Computed values

* potassium tetrachloromanganate(II) (P21/c): r2SCAN+U+rVV10 total magnetic moment per atom 0.71 μ_B/atom
* Nb2CoSi2 (Immm): r2SCAN total magnetic moment per atom 0.08 μ_B/atom
* Ti3NiPt2Ga2Al (Amm2): r2SCAN total magnetic moment per atom 0.00 μ_B/atom
* MnAuInTe3 (Cmcm): r2SCAN+rVV10 total magnetic moment per atom 0.66 μ_B/atom
* U2Np3TaN6 (C2/m): r2SCAN total magnetic moment per atom 0.72 μ_B/atom
* CrCoH (Pmma): r2SCAN total magnetic moment per atom 0.00 μ_B/atom
* K4Ce3MnSe8 (R-3m): r2SCAN+rVV10 total magnetic moment per atom 0.44 μ_B/atom
* Sc2S (P63/mmc): r2SCAN total magnetic moment per atom 0.48 μ_B/atom
* Sr2TcO3N (Cmcm): r2SCAN total magnetic moment per atom 0.00 μ_B/atom
* Fe3Al2 (Fdd2): r2SCAN total magnetic moment per atom 1.46 μ_B/atom
* Ba2RhIr3Sb4 (P-4m2): r2SCAN total magnetic moment per atom 0.07 μ_B/atom
* AgCuPdF6 (P42nm): r2SCAN+U total magnetic moment per atom 0.00 μ_B/atom